DFT results

We ran GW (G₀W₀@PBE) on 10H-ZnS and found that its theoretical lowest direct bandgap is 3.172 eV. Experimentally, ZnS (zincblende, F-43m) has a band gap of 3.7 eV (300 K).
We ran GW (G₀W₀@r2SCAN) on orthorhombic CsPbI₃ (Cmcm, orthorhombic) and found that its theoretical lowest direct bandgap is 3.718 eV.